| Crystal | Symmetry | Theory | Optical dielectric constant (real part, 633 nm) | Dielectric loss factor ε″ at 633 nm wavelength |
|---|---|---|---|---|
| Sr2Pd2ZnGa | Ibam | DFT-r2SCAN | -6.4 | 12 |
| BaIrAl | Pnma | DFT-r2SCAN | -0.44 | 19 |
| Hf₂PdCu₃Al₂ | #115 | DFT-r2SCAN | -1.8 | 16 |
| V₆BP₂ | #189 | DFT-r2SCAN | -2.4 | 29 |
| LaScAgGa | #216 | DFT-r2SCAN | -1.6 | 14 |
| ZrAu₄ | #87 | DFT-r2SCAN | -1.3 | 22 |
| Ba2PtAu | P21/m | DFT-r2SCAN | 6.9 | 13 |
| Zr₈Rh | #139 | DFT-r2SCAN | -8.6 | 16 |